crystal; system; theory; remark; intrinsic coercive field from max. dE/dP along the path, forward switching [MV/cm]; homogeneous-switching coercive field from the path's steepest slope, backward [MV/cm]
Hf0.5Zr0.5O2:La (Pca2₁, 6.25% cation-site substitution, 1.56% of O sites vacant for charge balance); (111) thin film, in-plane biaxial strain +1%, one Hf15Zr15La2O63 quasirandom supercell, homogeneous ferroelectric switching along the polar/spacer layer-exchange path; r2SCAN+rVV10; "this method missed its lab check; real films switch at far lower fields"; 10.3; 4.9
polar o-ZrO2 co-doped on the cation sublattice with Gd (3.12%) and Nb (3.12%); stress-free cell, one SQS of composition Zr30GdNbO64, uniform +P to -P reversal, polar ↔ spacer layers; PBEsol; "the same calculation in r2SCAN+rVV10 missed its lab check; another path to the same state is lower; real films switch at far lower fields"; 14.1; 13.0
oxygen-doped wurtzite GaN (6.25% of the anion sites) with 2.08% compensating cation vacancies; stress: 0, cell: Ga47N45O3, polarization switching: homogeneous, path: via layered hexagonal; r2SCAN+rVV10; "this method missed its lab check; real films switch at far lower fields"; 40.5; 40.5
wz-Al0.75Sc0.25N with a cation-site Ga concentration of 16.7%; -1% biaxially strained (0001) film, disorder represented by a single Al28Sc12Ga8N48 SQS, concerted polarization flip through the flat-layered hexagonal structure; LDA; "the same calculation in r2SCAN+rVV10 missed its lab check; real films switch at far lower fields"; 31.0; 30.9
wz-Al0.75Sc0.25N with a cation-site La concentration of 8.33%; 0% biaxially strained (0001) film, disorder represented by a single Al32Sc12La4N48 SQS, concerted polarization flip through the flat-layered hexagonal structure; PBEsol; "the same calculation in r2SCAN+rVV10 missed its lab check; real films switch at far lower fields"; 25.5; 24.7
B4 ZnO with 2.08 uncompensated O vacancies per 100 O sites; stress: 0, cell: Zn48O47, polarization switching: homogeneous, path: via layered hexagonal; r²SCAN; "the same calculation in r2SCAN+rVV10 missed its lab check; real films switch at far lower fields"; 19.6; 19.6
Sn-alloyed polar Pca2₁ HfO2 with Sn on 6.25% of cation sites; zero stress, one Hf30Sn2O64 SQS supercell, coherent switching path through the t-phase; PBEsol; "the same calculation in r2SCAN+rVV10 missed its lab check; real films switch at far lower fields"; 16.4; 21.5
Ce-alloyed polar Pca2₁ Hf0.5Zr0.5O2 with Ce on 6.25% of cation sites; (001) thin film, in-plane biaxial strain -2%, one Hf15Zr15Ce2O64 quasirandom supercell, homogeneous ferroelectric switching along the polar/spacer layer-exchange path; PBEsol; "the same calculation in r2SCAN+rVV10 missed its lab check; real films switch at far lower fields"; 12.4; 12.2